Computed values

r2SCAN gives Ti₅Ga₃O (P6₃/mcm) a net moment of 0.0 μB/atom.
r²SCAN+rVV10 gives FrLaMnTe₃ (Cmcm) a net moment of 0.0 μB/atom.
r2SCAN predicts that Sc₆PtBi₂ (P-62m) has a net moment of 0.5 μB/atom.
r²SCAN+rVV10 gives CrSnSe₂ (P2₁/m) a net moment of 0.0 μB/atom.
r2SCAN gives Ba₃SrRu₂O₉ (C2/c) a net moment of 0.0 μB/atom.
r2SCAN predicts that LiNpN₂ (I4₁/amd) has a net moment of 0.5 μB/atom.
r2SCAN gives YCoPdSi2 (I-4m2) a net moment of 0.0 μB/atom.
r2SCAN gives SrCuMnSe₃ (P2₁/m) a net moment of 0.7 μB/atom.
r2SCAN gives Bi₂PdAuO₆ (P2₁/c) a net moment of 0.0 μB/atom.
r2SCAN predicts that Zr3Co2Ge4 (C2/m) has a net moment of 0.0 μB/atom.
r2SCAN predicts that YZrTi (Pmmn) has a net moment of 0.0 μB/atom.
r²SCAN+rVV10 gives K₂AgNp₂Se₆ (P-1) a net moment of 0.0 μB/atom.
r2SCAN predicts that Y₄Co₃Zn (Pmm2) has a net moment of 0.0 μB/atom.
r2SCAN predicts that V₄Rh₅Zn (P4/mmm) has a net moment of 0.0 μB/atom.
r²SCAN+U gives La₃MoO₇ (Cmcm) a net moment of 0.0 μB/atom.
r²SCAN+U+rVV10 gives RbMnRhCl₆ (P312) a net moment of 0.6 μB/atom.
r²SCAN+U predicts that WO(PO₄) (C2/c) has a net moment of 0.0 μB/atom.
r2SCAN gives LaYGe (I4/mmm) a net moment of 0.3 μB/atom.
r2SCAN predicts that TiCrCo (Imma) has a net moment of 0.0 μB/atom.
r2SCAN gives VCr₃ (Fm-3m) a net moment of 0.1 μB/atom.
r2SCAN predicts that NiPdCu₃ (P-1) has a net moment of 0.0 μB/atom.
r2SCAN predicts that GaPuF6 (R-3m) has a net moment of 0.6 μB/atom.
r2SCAN gives GdNbO4 (I41/a) a net moment of 0.0 μB/atom.
r²SCAN+U predicts that TlCoGaO₄ (Imma) has a net moment of 0.0 μB/atom.